Calculated properties

The band of the N-C stretch of CH2 bonded to C and N (mixed with the N-C stretch of CH3 bonded to N; one mode per cell) at the reacting site before the step O-H* + (O)2Hf(NEtMe)2* → (O)3Hf(NEtMe)* + HNEtMe (earlier: Hf(NEtMe)4 binds at O-H and loses NEtMe as HNEtMe, then the grafted group loses NEtMe as HNEtMe to another O-H) on amorphous SiO2 with a surface OH density of 4.1 nm⁻² (1.5 nm² cell) was studied in r²SCAN+rVV10 (remark: such values missed their lab check in r2SCAN+rVV10; one small patch, and a learned potential made the glass), where its harmonic wavenumber equals 1161 cm-1.
Within HSE06 on r²SCAN geometries, a Ga atom (bonded to 4 O; 3.74 Å from the defect) at an O vacancy (charge 0; the missing O was bonded to 3 Ga and 1 Zn; nearest metals Ga at 1.4 Å, Ga at 1.8 Å, Zn at 2.6 Å, Ga at 2.8 Å and Ga at 3.5 Å) in amorphous Ga-Zn oxide (Ga:Zn = 5:1) (remark: such values missed their lab check; a learned potential made the glass; includes a lasting rearrangement of the glass) is found to have a quadrupole coupling C_Q of ⁷¹Ga of -23.1 MHz.
An ordered monolayer of the alkyne C8H6 (R-C≡CH → RCC* + ½ H2, R = phenyl) on adsorbate-free Cu(100) surface (5.26 molecules per nm², 2 per cell) was studied in optB88-vdW on rev-vdW-DF2 geometries (remark: not checked against measurements; noisy by about 0.05 eV), where its work function of the uncoated surface equals 4.83 eV.
Within r²SCAN+rVV10, a gain peak (mostly the symmetric C-H stretch of CH2 bonded to C and Ru) in the infrared difference spectrum (after less before, reacting groups only, field normal to the surface, 20 cm-1 line width) of the step Ru(dmbd)(CO)3 → Ru(dmbd)(CO)2* + CO (dmbd = 2,3-dimethylbutadiene) on β-Si3N4(0001) functionalized with NH2 at 6.0/nm² and NH at 6.0/nm² (1.5 nm² cell) (remark: such values missed their lab check in r2SCAN+rVV10; the product may have lower forms) is found to have a harmonic wavenumber of 3079 cm-1.
An O atom (neighbours In at 2.10 Å (which has 5 O), In at 2.12 Å (5 O), In at 2.33 Å (6 O), Zn at 2.46 Å (5 O)) in a-InZnO (In:Zn = 5:1) (defect-free, quenched sample 2, 1 eV broadening, energy scale calibrated to ZnO's measured peak) was studied in LAK with a full core hole on r²SCAN geometries (remark: not checked against measurements; a learned potential made the glass), where its peak cross-section of the O K-edge absorption (1st of 3 peaks) equals 1.30 Mb, its peak cross-section of the O K-edge absorption (2nd of 3 peaks) equals 0.58 Mb and its peak cross-section of the O K-edge absorption (3rd of 3 peaks) equals 0.40 Mb.
Within RPBE ΔSCF on r²SCAN+rVV10 geometries, a surface Ti atom (bonded to 5 N, and to O of the adsorbate; level with the adsorbate-free surface's top heavy atom) beside intact adsorbed WOCl4 on bare TiN (100) substrate (coverage 0.86 per nm²) (remark: its lab check passed, but had no case like this; its calibration, in a metal, may not carry over) is found to have a core-level Ti 2p3/2 binding energy (from the Fermi level, calibrated to one measured line) of 454.98 eV.
Within r2SCAN, an O atom (bonded to 3 In and 1 Zn; 3.21 Å from the defect) (the higher in coupling of 2 such) at an O vacancy with one H 2.2 Å away (charge -1; as H on metal; the missing O was bonded to 2 In and 1 Zn; the metals nearest to the vacant site are Zn at 1.7 Å, In at 2.0 Å, In at 2.4 Å, Zn at 2.9 Å and Ga at 3.5 Å) in amorphous multicomponent oxide with In, Ga and Zn cations in a mole ratio of 2:1:2 (remark: such values missed their lab check; a learned potential made the glass; metals trap two of the electrons, and in HSE06 such forms are almost never as stable as charge +1) is found to have a quadrupole coupling C_Q of ¹⁷O of 2.72 MHz and a field-gradient asymmetry η of 0.14.
Within r²SCAN on HSE06 geometries, Y on Al's site next to Y on Al's site in wurtzite AlN (space group P63mc) (charge -1, spin 1/2, about Cs symmetry, nucleus: N with 3 Al at 1.82 to 1.86 Å and 1 Y at 2.17 Å, 2.17 Å from the atom with the most spin, mean of 2 alike) (remark: in a test radical the isotropic part was over 25% off the all-electron value) is found to have an isotropic ¹⁴N hyperfine coupling a of 14.6 MHz and an axial ¹⁴N hyperfine coupling b (A∥ = a + 2b) of 1.04 MHz.
Within r²SCAN+rVV10, a top Co atom (originally bonded to 5 F) carrying 1 hfac (the surface has 1 F fewer) on CoF2(110) (1.25 nm² cell) is found to have a Bader charge of the Co atom of 1.54 e, a total Bader charge of the ligands of -0.79 e, an outward displacement of the Co atom of 0.08 Å, a length of the Co atom's shortest bond to the surface of 1.99 Å and a number of the Co atom's remaining bonds to the surface of 5.
Within HSE06 on r²SCAN geometries, an In atom (bonded to 6 O; 3.94 Å from the defect) at interstitial H (charge -1; as a hydroxyl; nearest metals Zn at 2.4 Å, Zn at 2.4 Å, In at 2.6 Å, In at 2.7 Å and Zn at 2.7 Å) in amorphous In-Zn oxide (In:Zn = 1:2) (remark: such values missed their lab check, which had only other elements; a learned potential made the glass; it may ionize in a larger cell; metals trap two of the electrons, and in HSE06 such forms are almost never as stable as charge +1; includes a lasting rearrangement of the glass) is found to have a quadrupole coupling C_Q of ¹¹⁵In of 177 MHz.
Within r2SCAN, a Ga atom (bonded to 4 O; 2.90 Å from the defect) at interstitial H (charge +1; as a hydroxyl; nearest metals Zn at 2.4 Å, Ga at 2.5 Å, Ga at 2.8 Å, Ga at 2.8 Å and Ga at 2.9 Å) in a-GaZnO (Ga:Zn = 2:1) (remark: such values missed their lab check; a learned potential made the glass; includes a lasting rearrangement of the glass) is found to have a quadrupole coupling C_Q of ⁷¹Ga of 16.1 MHz and a field-gradient asymmetry η of 0.87.
Within rev-vdW-DF2, Zr(NEtMe)4 adsorbed on bare Ti(0001) (coverage 0.64 per nm², intact) (remark: at best metastable, as a reacted form is lower in r2SCAN+rVV10) is found to have a shortest bond from adsorbate Zr to surface Ti of 2.77 Å.
Mo(CH2CHCHCH2)3(ads) on Mo(110) was studied in detailed balance with unit sticking on r²SCAN+rVV10//rev-vdW-DF2 (remark: the same calculation in rev-vdW-DF2 missed its lab check on binding energies; some starts fell apart, so it may be short-lived), where its log10 of the desorption rate constant in s⁻¹ (200 °C) equals -63.3, its log10 of the desorption rate constant in s⁻¹ (300 °C) equals -48.8 and its log10 of the desorption rate constant in s⁻¹ (400 °C) equals -38.7.
Within HSE06, O-vacancy defect near the interface of an amorphous HfO2 film on amorphous Al2O3 (1.9 Å into the amorphous HfO2 from interface 1, at a site bonded to 3 Hf) (remark: one site in one model) is found to have a net spin moment (charge state 0) of 0.00 μB and a shortest distance across the vacancy, Hf-Hf (charge state 0) of 3.18 Å.
Within r2SCAN, Ge (Fd-3m) with Se on 0.781% of the Ge sites (3.4×10²⁰ cm⁻³) (periodic array of neutral dopants, at the undoped r2SCAN lattice, no spin-orbit coupling, conduction band edge taken at L) (remark: not checked against measurements; the band edge that is followed isn't the host's outermost in this method; its carriers are neither clearly free nor bound) is found to have a theoretical change in the band gap on doping (between the host-like band edges) of -0.025 eV.
Within TASK on r²SCAN geometries, InAlP2 (P-4m2) with Sn on 3.12% of the In sites (3.4×10²⁰ cm⁻³) (ordered alloy, periodic array of neutral dopants, at the undoped r2SCAN lattice, no spin-orbit coupling) (remark: not checked against measurements; its carriers are neither clearly free nor bound) is found to have a theoretical mean energy of the majority-spin impurity band in the gap (above the valence band edge) of 2.26 eV, a theoretical bottom of the majority-spin impurity band in the gap (above the valence band edge) of 1.99 eV, a theoretical top of the majority-spin impurity band in the gap (above the valence band edge) of 2.39 eV, a filling of the majority-spin impurity band in the gap of 71 %, a share on Sn of the majority-spin impurity band in the gap of 26 % and a share on Sn's neighbors of the majority-spin impurity band in the gap of 41 %.
Lithium on the tantalum site (Li_{Ta}) in hexagonal Ta5N6 (space group P63/mcm, #193) (the lowest of the inequivalent sites) was studied in optB86b-vdW on r²SCAN geometries (remark: not checked against measurements), where its solution energy (against bulk Li and bulk Ta) equals -1.25 eV.
the vapor-phase ligand metathesis of TiBr4 with Ga(CH3)3 giving Ti(CH3)Br3 and Ga(CH3)2Br was studied in transition-state theory with Eckart tunneling on ωB97M-V//ωB97X-D3(BJ) (remark: not checked against measurements), where its log10 of the rate constant in cm³ molecule⁻¹ s⁻¹ (100 °C, high-pressure limit) equals -17.6, its log10 of the rate constant in cm³ molecule⁻¹ s⁻¹ (200 °C, high-pressure limit) equals -17.1, its log10 of the rate constant in cm³ molecule⁻¹ s⁻¹ (300 °C, high-pressure limit) equals -16.8 and its log10 of the rate constant in cm³ molecule⁻¹ s⁻¹ (400 °C, high-pressure limit) equals -16.5.
The reaction AlCl3* + en(g) → AlCl3(en)* (en = ethylenediamine) at a top Al atom (originally bonded to 3 O) on bare α-Al2O3(0001) (1.37 nm² cell) was studied in r²SCAN+rVV10 (remark: not checked against measurements; a state may be metastable), where its reaction energy of the ligand's uptake equals -0.03 eV.
Within DD-PBE0 on HSE06 geometries, a native oxygen interstitial neighboring silicon on the hafnium site (O_{i}–Si_{Hf}) in polar orthorhombic hafnia (space group Pca21, #29) (charge +1, spin 1/2, about C1 symmetry, nucleus: Si with 6 O at 1.72 to 1.89 Å, part of the defect, 1.81 Å from the atom with the most spin) (remark: the electron may be partly the host's own; the isotropic part lacks core polarization) is found to have an isotropic ²⁹Si hyperfine coupling a of 15.4 MHz and an axial ²⁹Si hyperfine coupling b (A∥ = a + 2b) of -0.83 MHz.
Within r²SCAN+rVV10 on rescaled rev-vdW-DF2 geometries, the Al-terminated Al3Ta(110) slab with Rh substituted at one Al site 1.1 Å below the surface (remark: the same calculation in rev-vdW-DF2 missed its lab check on pure metals) is found to have a substitution energy (Rh taken from solid Rh, Al returned to solid Al) of -0.06 eV and a segregation energy (from the like site 4.0 Å deep, negative if this site is favored) of -0.96 eV.
Within PBEsol, the band of the antisymmetric C-H stretch of CH3 bonded to Ir (2 modes per cell) at the reacting site before the step Me* + H* → CH4 (earlier: CH4 dissociates at a bond to H) on bare iridium (111) substrate (1.0 nm² cell) is found to have a mean length of the stretching bonds of 1.101 Å.
a free-standing (110) film of 6 cation layers cut from rutile (P42/mnm) SnO2 (2×1 cell, bare, doped with 1 Ge for Sn per 43 Å² cell, dopants in the outermost cation layer) was studied in r²SCAN on r²SCAN+rVV10 geometries (remark: not checked against measurements), where its solution energy (taking up rutile GeO2 and giving off rutile SnO2) equals 0.371 eV per Ge and its change on doping in the vacuum-level step (face near the dopants minus far face) equals 0.22 eV.
Within r2SCAN, a freestanding (11-20) thin film (t = 0.42 nm) of trigonal Pd2Al3 (space group P-3m1, #164) (2 atomic layers, 300 K, current along [0001]) (remark: not checked against measurements) is found to have a ballistic conductance per width (Fermi level shifted by -0.2 eV) of 5.26 G₀/nm, a ballistic conductance per width (Fermi level shifted by -0.1 eV) of 5.58 G₀/nm, a ballistic conductance per width (Fermi level shifted by +0.1 eV) of 4.70 G₀/nm and a ballistic conductance per width (Fermi level shifted by +0.2 eV) of 4.13 G₀/nm.
Within rev-vdW-DF2//r²SCAN+rVV10, a neutral Sn atom on Si's site in clean Si(001)-2×1, with its top layer of As (2.36 nm² cell) (remark: r2SCAN+rVV10 missed its lab check) is found to have a segregation energy from the ninth atomic layer to the second atomic layer (negative if favourable) of -0.51 eV, a segregation energy from the ninth atomic layer to the third atomic layer (between the dimer rows) (negative if favourable) of -0.38 eV, a segregation energy from the ninth atomic layer to the fourth atomic layer (between the dimer rows) (negative if favourable) of -0.26 eV, a segregation energy from the ninth atomic layer to the fourth atomic layer (under a dimer row) (negative if favourable) of 0.19 eV and a segregation energy from the ninth atomic layer to the sixth atomic layer (negative if favourable) of -0.02 eV.
The reaction Ga* + 3 Hdmae(g) → Ga vacancy holding 3 H + Ga(dmae)3(g) (dmae = 2-dimethylaminoethoxide) at a top Ga atom (originally bonded to 3 O) on bare β-Ga2O3(010) (1.37 nm² cell) was studied in HSE06-D3(BJ)//r²SCAN+rVV10 (remark: r2SCAN+rVV10 missed its lab check on which materials etch; the surface is metastable, as it has a lower form), where its overall reaction energy per atom removed equals -3.31 eV.
Within HSE06, an O vacancy with extra N near the Si(001)/SiO2 interface, model 3 (0.4 Å into the amorphous SiO2 from interface 1) (remark: one site in one model; the defect moves or rebonds away from this site; its rebonding leaves an atom further out short of a bond; this method missed its lab check) is found to have a transition level above valence band of Si (+1/0) of 0.83 eV.
Within r2SCAN, a Ga atom (bonded to 4 O; 3.31 Å from the defect) at an O vacancy holding one H (charge -1; as H on metal; the missing O was bonded to 2 In, 1 Ga and 1 Zn; nearest metals Ga at 1.9 Å, Zn at 2.1 Å, In at 2.2 Å, In at 2.4 Å and In at 3.6 Å) in amorphous In-Ga-Zn oxide (In:Ga:Zn = 3:2:1) (remark: such values missed their lab check; a learned potential made the glass; it may ionize in a larger cell; metals trap two of the electrons, and in HSE06 such forms are almost never as stable as charge +1) is found to have a quadrupole coupling C_Q of ⁷¹Ga of 16.0 MHz and a field-gradient asymmetry η of 0.31.
Within HSE06 on r²SCAN geometries, an O atom (bonded to 4 Ga at 1.97 to 2.11 Å) in amorphous multicomponent oxide with In, Ga and Zn cations in a mole ratio of 1:4:1 (defect-free, quenched sample 7) (remark: such values missed their lab check; a learned potential made the glass) is found to have a quadrupole coupling C_Q of ¹⁷O of 1.63 MHz.
a •N≡Ga3 dangling bond with an added H, near the interface of Si3N4 on polar-face GaN (1.0 Å into the GaN from interface 2, the N face, (000-1), of GaN against Si3N4) was studied in HSE06 (remark: one site in one model; a lower structure may be missing; not checked against measurements), where its binding energy (positive if bound) relative to a free H atom (charge 0 before and after) equals 4.85 eV, its binding energy (positive if bound) relative to a free H atom (Fermi level at the VBM of GaN) equals 4.85 eV, its binding energy (positive if bound) relative to a free H atom (Fermi level at mid-gap of GaN) equals 4.57 eV and its binding energy (positive if bound) relative to a free H atom (Fermi level at the CBM of GaN) equals 2.97 eV.
Within HSE06 on r²SCAN geometries, an O atom (bonded to 4 Zn; 2.97 Å from the defect) at an O vacancy holding one H (charge -1; as H on metal; the missing O was bonded to 1 In and 3 Zn; nearest metals Zn at 1.9 Å, Zn at 2.0 Å, Zn at 2.1 Å, In at 2.6 Å and Zn at 3.1 Å) in a-InZnO (In:Zn = 1:5) (remark: such values missed their lab check; a learned potential made the glass; metals trap two of the electrons, and in HSE06 such forms are almost never as stable as charge +1) is found to have a quadrupole coupling C_Q of ¹⁷O of -1.88 MHz.
Within PBEsol on r²SCAN geometries, an extra La atom in amorphous Na2Si2O5 (charge +3, Fermi level at mid-gap, mean over cells' lowest sites) (remark: not checked against measurements; a learned potential made the glass) is found to have a solution energy (against bulk La) of -4.05 eV and a solution energy (against a free La atom) of -8.79 eV.